Computed values

r²SCAN predicts that rhombohedral Eu<sub>3</sub>Au<sub>2</sub> (space group R-3, #148) has a Eu 5d contribution to N(E<sub>F</sub>) in states per eV per Eu atom of 0.68, a Eu 4f contribution to N(E<sub>F</sub>) in states per eV per Eu atom of 0.28 and an Au 5d contribution to N(E<sub>F</sub>) in states per eV per Au atom of 0.041.

r²SCAN gives hexagonal La<sub>3</sub>PdIn<sub>5</sub> (space group P-62m, #189) a spectral reflectance R(λ) at 450 nm of 54 %, a spectral reflectance R(λ) at 550 nm of 56 %, a spectral reflectance R(λ) at 633 nm of 58 % and a spectral reflectance R(λ) at 650 nm of 59 %.